Simulation summary

Within DFT (r2SCAN), Zn-site Hg (Hg$_{Zn}$) in CaZnF$_5$ (C2/c, #15) (1 out of 4) (remark: doubtful) is found to have a substitution energy E$_{sub}$ of 2.53 eV. TiTa$_4$Mn$_5$ (110) (P4/mmm, #123) (4.3 Å thin film) was studied in DFT-PBEsol, where its workfunction equals 4.50 eV. Ru$_6$RhAl$_7$ (P4/mmm, #123) was studied in optB88-vdW, where its N(E) within ~0.4 eV of E$_F$ equals 0.686 states/eV per atom. NiCu$_3$ (R$\bar{3}$m, #166) was studied in DFT-PBEsol, where its theoretical E$_g$ equals 0.00 eV. Experimentally, Cu0.75Ni0.25 (alloy, Fm-3m) has a band gap of 0 eV (metallic, no gap).